At the HSE06 level, C on O's site next to Ta on Hf's site in HfO2 in Pca21 (charge 0, spin 1/2, on the O site with 3 Hf at a mean 2.10 Å, about C1 symmetry, nucleus: Ta with 1 C at 1.96 Å and 6 O at 2.04 to 2.25 Å, part of the defect, 1.96 Å from the atom with the most spin) (remark: transition-metal guests' couplings missed their lab check; this charge is never the stable one; much of the isotropic part may be the PAW potential's error; the PAW potential made test molecules' isotropic parts too large; the electron may be partly the host's own; the orbital term is left out, and may be large; the isotropic part lacks core polarization; in a test radical the isotropic part was over 25% off the all-electron value) shows an isotropic part a_iso of the ¹⁸¹Ta hyperfine tensor of -64.4 MHz.